When zinc-blende GaAs (110) (14.3 Å slab) is calculated with GGA-PBEsol (remark: doubtful: it includes the strain energy of another functional's geometry), the surface energy is 0.74 J/m2. In experiments on it, the surface energy is 0.86 J/m² (zinc-blende, (110) face).
When ordered Mg<sub>2</sub>Si<sub>0.5</sub>Ge<sub>0.5</sub> (101) (P4/mmm, #123) (14.5 Å slab) is calculated with r²SCAN, the surface energy is 0.66 J/m2.
We ran DFT-LDA on the (100) surface of Al2Cu (C2/m) (8.0 Å film) (remark: doubtful: it includes the strain energy of another functional's geometry) and found that its surface energy is 1.27 J/m2.
We ran GGA-PBE on Al<sub>5</sub>PAs<sub>3</sub>Sb (010) (Imm2, #44) (8.2 Å slab) and found that its surface energy is 0.66 J/m2.
We ran SevenNet-0 (machine-learned potential) on ordered Hf<sub>0.5</sub>Ti<sub>0.5</sub>O<sub>2</sub> (110) (Pmc2<sub>1</sub>, #26) (10.7 Å slab) (remark: doubtful) and found that its surface energy is 0.48 J/m2.
When GdInN<sub>2</sub> (11-20) (R-3m, #166) (7.0 Å slab) is calculated with PET-OMat-S (machine-learned potential), the surface energy is 1.42 J/m2.
When the (110) surface of Pt2Mo-type MoNi2 (Immm) (6.3 Å film) is calculated with MACE-MPA-0 (machine-learned potential), the surface energy is 2.25 J/m2.
We ran GGA-PBE on the (10-10) surface of CuAl3 (P-3m1) (4.8 Å film) (remark: doubtful: it includes the strain energy of another functional's geometry) and found that its surface energy is 0.61 J/m2.
We ran SevenNet-0 (machine-learned potential) on Ni<sub>2</sub>AuSn (110) (Fm-3m, #225) (6.6 Å slab) and found that its surface energy is 1.00 J/m2.
We ran GGA-PBE on the (010) surface of TiNbGe2 (Cmmm) (4.7 Å film) (remark: doubtful: it includes the strain energy of another functional's geometry) and found that its surface energy is 0.98 J/m2.
When the (11-20) surface of CrMoCN (P3m1) (4.2 Å film) is calculated with PET-OMat-S (machine-learned potential), the surface energy is 2.36 J/m2.
When TiGaSb (100) (Fdd2, #43) (6.6 Å slab) is calculated with DFT-LDA, the surface energy is 1.52 J/m2.
We ran vdW-DF-cx on RuCoNi (11-20) (P3m1, #156) (5.1 Å slab) (remark: doubtful: it includes the strain energy of another functional's geometry) and found that its surface energy is 3.24 J/m2.
We ran rigid-ion Morse (force field) on the (110) surface of rutile GeO2 (P42/mnm) (9.5 Å film) and found that its surface energy is 1.97 J/m2.
We ran r²SCAN on Pt<sub>2</sub>NiCd (010) (C2/m, #12) (5.5 Å slab) (remark: doubtful: it includes the strain energy of another functional's geometry) and found that its surface energy is 1.74 J/m2.
When γ-Ni (111) (4.0 Å slab) is calculated with ADP (force field), the surface energy is 1.91 J/m2. As measured, Ni (Fm-3m) has a mean surface energy of 2.385 J/m² (high temperature, printed temperature unit doubtful).